* amorphous InGaZnO4 (cooled at 270 K/ps), O atom (neighbours Ga at 1.87 Å (which has 4 O), In at 2.08 Å (5 O), In at 2.17 Å (4 O), Zn at 2.37 Å (6 O); 3.44 Å from the defect) at an O vacancy (charge +1; the missing O was bonded to 2 In, 1 Ga and 1 Zn; nearest metals In at 1.9 Å, Zn at 2.3 Å, In at 2.8 Å, Ga at 3.3 Å and Ga at 3.4 Å): r²SCAN (remark: a learned potential made the glass; it may ionize in a larger cell; this form is never the stable one in HSE06) s-channel spin population in the atom's projector augmented-wave sphere 0.009 electrons, p contribution to the atom's net spin in its projector augmented-wave (PAW) sphere 0.053 electrons